According to r²SCAN, a (001) slab of Rh-Bi compound Rh3Bi4 (C2/m) has a work function of 4.11 eV. According to r²SCAN, a (110) slab of Nb-Co-Ni-Sn compound Nb4Co3NiSn4 (P-43m) (non-spin-polarized) has a surface energy of 1.94 J/m2. At the r²SCAN level, PdPbSi (palladium lead silicide) (P2_13) shows a density of 8.81 g/cm³, an energy above competing phases of 255 meV/atom, a cohesive energy of 3.94 eV/atom and a states at Fermi level of 0.44 per eV per atom. At the HSE level, zinc tin nitride (P-4m2) shows a formation energy of 0.04 eV/atom. According to r²SCAN, InPaO3 (Pm-3m) has a calculated band gap of 2.22 eV. According to r2SCAN+rVV10, scheelite lanthanum niobate has a magnetic moment of 0.00 μB/atom. According to a learned potential, on a structure that the potential relaxed and DFT didn't, Tl4TiS4 (thallium titanium sulfide) (P2_1/c) has a volume by a learned potential, on a structure that it relaxed and DFT didn't of 27.11 Å³ per atom, a formation energy by a learned potential, on a structure that it relaxed and DFT didn't of -0.676 eV per atom and an energy above rivals by a learned potential, on a structure that it relaxed and DFT didn't of 40 meV per atom. According to r²SCAN, Sc4Ta4SiC6 (P2/m) has a formation energy of -0.73 eV/atom. According to the study of doping limits (r2SCAN, against HSE06's band edges), CuZn2ScO4 (copper zinc scandium oxide) (P-3m1) has a p-type doping limit above the valence-band top of -0.02 eV and a n-type doping limit below the conduction-band bottom of 1.17 eV. At the r²SCAN level, sodalite-type Mg4P6N12S shows a formation energy of -1.02 eV/atom. According to HSE, Sr3GaN3 (P21/c) has a calculated band gap of 2.75 eV. At the r²SCAN level, the Ta-Ru-Al compound Ta3Ru8Al5 (I4/mmm) shows a mean energy of a set of vacancies of 3.10 eV.